Simulation summary

Zn₂VN₃ (zinc vanadium nitride) in Cmc2₁, temperature: 300, grain: 20, mass of: V, mass: 180.9 by Boltzmann equation in r²SCAN, with V's mass set to 180.9 => orientation-averaged phonon thermal conductivity at 300 K from the Boltzmann transport equation using r²SCAN and a modified mass for one element 38.92 W/m-K, largest eigenvalue of κ_lat (r2SCAN, phonon BTE, T = 300 K, one element's mass altered) 40.80 W/m-K, lowest directional κL at 300 K (r2SCAN, phonon BTE, mass of one element altered) 37.72 W/m-K, κ_lat anisotropy ratio (max/min) at 300 K from the r2SCAN phonon BTE with mass substitution on a single element 1.08, κ_lat (avg., isotopically pure, 300 K, r2SCAN-BTE, mass of one element modified) 41.99 W/m-K, mean phonon Γ/ω at 300 K (r2SCAN BTE, atomic mass of one species altered) 0.64 %
GaAlSb2 in R3m, temperature: 300, mass of: Al, mass: 69.7 by Boltzmann equation in r²SCAN+rVV10, with Al's mass set to 69.7 => orientation-averaged phonon thermal conductivity at 300 K from the Boltzmann transport equation using r²SCAN and a modified mass for one element 39.32 W/m-K, largest eigenvalue of κ_lat (r2SCAN, phonon BTE, T = 300 K, one element's mass altered) 40.56 W/m-K, lowest directional κL at 300 K (r2SCAN, phonon BTE, mass of one element altered) 36.82 W/m-K, κ_lat anisotropy ratio (max/min) at 300 K from the r2SCAN phonon BTE with mass substitution on a single element 1.10, κ_lat (avg., isotopically pure, 300 K, r2SCAN-BTE, mass of one element modified) 40.02 W/m-K, mean phonon Γ/ω at 300 K (r2SCAN BTE, atomic mass of one species altered) 0.47 %
silicon monotelluride in Cmc2₁, temperature: 300, mass of: Te, mass: 79.0 by Boltzmann equation in r²SCAN+D4, with Te's mass set to 79 => orientation-averaged phonon thermal conductivity at 300 K from the Boltzmann transport equation using r²SCAN and a modified mass for one element 11.37 W/m-K, largest eigenvalue of κ_lat (r2SCAN, phonon BTE, T = 300 K, one element's mass altered) 16.79 W/m-K, lowest directional κL at 300 K (r2SCAN, phonon BTE, mass of one element altered) 1.47 W/m-K, κ_lat anisotropy ratio (max/min) at 300 K from the r2SCAN phonon BTE with mass substitution on a single element 11.39, κ_lat (avg., isotopically pure, 300 K, r2SCAN-BTE, mass of one element modified) 11.86 W/m-K, mean phonon Γ/ω at 300 K (r2SCAN BTE, atomic mass of one species altered) 0.83 %
Rh2O3(II)-type gallium oxide, temperature: 300, grain: 20, mass of: Ga, mass: 102.9 by Boltzmann equation in r²SCAN, with Ga's mass set to 102.9 => orientation-averaged phonon thermal conductivity at 300 K from the Boltzmann transport equation using r²SCAN and a modified mass for one element 8.90 W/m-K, largest eigenvalue of κ_lat (r2SCAN, phonon BTE, T = 300 K, one element's mass altered) 9.53 W/m-K, lowest directional κL at 300 K (r2SCAN, phonon BTE, mass of one element altered) 8.42 W/m-K, κ_lat anisotropy ratio (max/min) at 300 K from the r2SCAN phonon BTE with mass substitution on a single element 1.13, κ_lat (avg., isotopically pure, 300 K, r2SCAN-BTE, mass of one element modified) 9.00 W/m-K, mean phonon Γ/ω at 300 K (r2SCAN BTE, atomic mass of one species altered) 2.20 %
BaMn2As2 in P-3m1, temperature: 300, mass of: Ba, mass: 40.1 by Boltzmann equation in r²SCAN, with Ba's mass set to 40.1 (remark: without scattering by spins) => orientation-averaged phonon thermal conductivity at 300 K from the Boltzmann transport equation using r²SCAN and a modified mass for one element 7.07 W/m-K, largest eigenvalue of κ_lat (r2SCAN, phonon BTE, T = 300 K, one element's mass altered) 7.80 W/m-K, lowest directional κL at 300 K (r2SCAN, phonon BTE, mass of one element altered) 5.60 W/m-K, κ_lat anisotropy ratio (max/min) at 300 K from the r2SCAN phonon BTE with mass substitution on a single element 1.39, κ_lat (avg., isotopically pure, 300 K, r2SCAN-BTE, mass of one element modified) 7.08 W/m-K, lattice thermal conductivity along the a axis at 300 K from the Boltzmann transport equation in r2SCAN with the atomic mass of one element changed 7.80 W/m-K
Ca₂Zr₃O₈ (calcium zirconium oxide) in C2/m, temperature: 300, mass of: Ca, mass: 160.0 by Boltzmann equation in r²SCAN, with Ca's mass set to 160 => orientation-averaged phonon thermal conductivity at 300 K from the Boltzmann transport equation using r²SCAN and a modified mass for one element 5.38 W/m-K, largest eigenvalue of κ_lat (r2SCAN, phonon BTE, T = 300 K, one element's mass altered) 6.28 W/m-K, lowest directional κL at 300 K (r2SCAN, phonon BTE, mass of one element altered) 4.53 W/m-K, κ_lat anisotropy ratio (max/min) at 300 K from the r2SCAN phonon BTE with mass substitution on a single element 1.39, κ_lat (avg., isotopically pure, 300 K, r2SCAN-BTE, mass of one element modified) 5.44 W/m-K, mean phonon Γ/ω at 300 K (r2SCAN BTE, atomic mass of one species altered) 2.08 %
Y₃InTe₂ (yttrium indium telluride) in Immm, temperature: 300, mass of: In, mass: 27.0 by Boltzmann equation in r²SCAN+rVV10, with In's mass set to 27 (remark: without scattering by electrons; metallic, and in good metals electrons carry most of the heat; the lattice part leaves out scattering by electrons, so may be too high) => orientation-averaged phonon thermal conductivity at 300 K from the Boltzmann transport equation using r²SCAN and a modified mass for one element 18.85 W/m-K, largest eigenvalue of κ_lat (r2SCAN, phonon BTE, T = 300 K, one element's mass altered) 24.05 W/m-K, lowest directional κL at 300 K (r2SCAN, phonon BTE, mass of one element altered) 16.09 W/m-K, κ_lat anisotropy ratio (max/min) at 300 K from the r2SCAN phonon BTE with mass substitution on a single element 1.50, κ_lat (avg., isotopically pure, 300 K, r2SCAN-BTE, mass of one element modified) 19.29 W/m-K, lattice thermal conductivity along the a axis at 300 K from the Boltzmann transport equation in r2SCAN with the atomic mass of one element changed 16.41 W/m-K
wolframite indium tantalate in P2/c, temperature: 300, mass of: In, mass: 45.0 by Boltzmann equation in r²SCAN, with In's mass set to 45 => orientation-averaged phonon thermal conductivity at 300 K from the Boltzmann transport equation using r²SCAN and a modified mass for one element 12.32 W/m-K, largest eigenvalue of κ_lat (r2SCAN, phonon BTE, T = 300 K, one element's mass altered) 15.79 W/m-K, lowest directional κL at 300 K (r2SCAN, phonon BTE, mass of one element altered) 9.07 W/m-K, κ_lat anisotropy ratio (max/min) at 300 K from the r2SCAN phonon BTE with mass substitution on a single element 1.74, κ_lat (avg., isotopically pure, 300 K, r2SCAN-BTE, mass of one element modified) 12.33 W/m-K, mean phonon Γ/ω at 300 K (r2SCAN BTE, atomic mass of one species altered) 1.35 %
Y₂HgO₄ (yttrium mercury oxide) in P3̄m1, temperature: 300, mass of: Hg, mass: 50.0 by Boltzmann equation in r²SCAN, with Hg's mass set to 50 => orientation-averaged phonon thermal conductivity at 300 K from the Boltzmann transport equation using r²SCAN and a modified mass for one element 7.55 W/m-K, largest eigenvalue of κ_lat (r2SCAN, phonon BTE, T = 300 K, one element's mass altered) 8.03 W/m-K, lowest directional κL at 300 K (r2SCAN, phonon BTE, mass of one element altered) 6.58 W/m-K, κ_lat anisotropy ratio (max/min) at 300 K from the r2SCAN phonon BTE with mass substitution on a single element 1.22, κ_lat (avg., isotopically pure, 300 K, r2SCAN-BTE, mass of one element modified) 7.56 W/m-K, mean phonon Γ/ω at 300 K (r2SCAN BTE, atomic mass of one species altered) 1.89 %
ZnIn₂GeAs₄ in I4̄2m, temperature: 300, grain: 20, mass of: Zn, mass: 112.4 by Boltzmann equation in r²SCAN+rVV10, with Zn's mass set to 112.4 => orientation-averaged phonon thermal conductivity at 300 K from the Boltzmann transport equation using r²SCAN and a modified mass for one element 12.05 W/m-K, largest eigenvalue of κ_lat (r2SCAN, phonon BTE, T = 300 K, one element's mass altered) 12.27 W/m-K, lowest directional κL at 300 K (r2SCAN, phonon BTE, mass of one element altered) 11.62 W/m-K, κ_lat anisotropy ratio (max/min) at 300 K from the r2SCAN phonon BTE with mass substitution on a single element 1.06, κ_lat (avg., isotopically pure, 300 K, r2SCAN-BTE, mass of one element modified) 12.23 W/m-K, mean phonon Γ/ω at 300 K (r2SCAN BTE, atomic mass of one species altered) 1.02 %
hexagonal perovskite Ba₅Ta₄O₁₅, temperature: 300, mass of: Ta, mass: 92.9 by Boltzmann equation in r²SCAN, with Ta's mass set to 92.9 => orientation-averaged phonon thermal conductivity at 300 K from the Boltzmann transport equation using r²SCAN and a modified mass for one element 3.05 W/m-K, largest eigenvalue of κ_lat (r2SCAN, phonon BTE, T = 300 K, one element's mass altered) 3.41 W/m-K, lowest directional κL at 300 K (r2SCAN, phonon BTE, mass of one element altered) 2.32 W/m-K, κ_lat anisotropy ratio (max/min) at 300 K from the r2SCAN phonon BTE with mass substitution on a single element 1.47, κ_lat (avg., isotopically pure, 300 K, r2SCAN-BTE, mass of one element modified) 3.05 W/m-K, mean phonon Γ/ω at 300 K (r2SCAN BTE, atomic mass of one species altered) 2.11 %
cadmium silicon phosphide in I4̄2d, temperature: 300, grain: 20, mass of: Si, mass: 112.4 by Boltzmann equation in r²SCAN, with Si's mass set to 112.4 => orientation-averaged phonon thermal conductivity at 300 K from the Boltzmann transport equation using r²SCAN and a modified mass for one element 17.61 W/m-K, largest eigenvalue of κ_lat (r2SCAN, phonon BTE, T = 300 K, one element's mass altered) 17.63 W/m-K, lowest directional κL at 300 K (r2SCAN, phonon BTE, mass of one element altered) 17.55 W/m-K, κ_lat anisotropy ratio (max/min) at 300 K from the r2SCAN phonon BTE with mass substitution on a single element 1.00, κ_lat (avg., isotopically pure, 300 K, r2SCAN-BTE, mass of one element modified) 18.23 W/m-K, mean phonon Γ/ω at 300 K (r2SCAN BTE, atomic mass of one species altered) 0.57 %